DFT results

When Mo1 N2 Ti1 in No. 187 is calculated with PET-MAD-S 1.6 (machine-learned potential), the Voigt–Reuss–Hill shear modulus is 171.6 GPa, the Young's modulus E in the Hill approximation is 414.6 GPa, the elastic tensor component C11 is 470.2 GPa, the elastic tensor component C12 is 157.7 GPa, the elastic tensor component C13 is 91.34 GPa and the elastic tensor component C33 is 508.0 GPa.

When Ca1 Cd2 P2 in No. 164 (-1% biaxial strain parallel to (0001)) is calculated with PET-OMat-S (machine-learned potential), the elastic strain energy is 1.864 meV per atom and the average of the two in-plane principal stresses (tension taken as positive) is -1.331 GPa.